Calculated properties

crystal & symmetry & case & functional & remark & result \\
\hline
AuAl2 & Fm-3m, no. 225 & Ru_{Au} center & DFT-r2SCAN & not checked against measurements & solution energy (against bulk Ru and bulk Au) 0.33 eV \\
Ga on As's site near the interface of Al2O3 on As-terminated GaAs(001) & - & 9.4 Å into the GaAs from interface 2, the lower As-terminated (001) face of GaAs against Al2O3, at a site bonded to 4 Ga & DFT-HSE06 & one site in one model; not converged with the cell's size; this method missed its lab check & effective correlation energy U (charge +1) 0.22 eV; effective correlation energy U (charge 0) 0.43 eV; effective correlation energy U (charge -1) 0.32 eV \\